Calculated properties

Ge4SeTe3 in Cm was studied in HSE06, where its calculated band gap equals 0.62 eV. Within TASK, monoclinic PtVS₄ in Cm (ferromagnetic alignment) is found to have a calculated band gap of 0.31 eV.